Calculated properties

Compound & Case & Functional & Remark & Segregation energy from the same sort of site in bulk RuAl (negative if bound) (most stable site) [eV] \\
\hline
Ag occupying Al sites at a symmetric tilt boundary in CsCl-type RuAl (Σ = 5, boundary plane (310), tilt axis [001]) & areal solute density 1.18 atoms/nm² & RPBE & not checked against measurements & -1.62 \\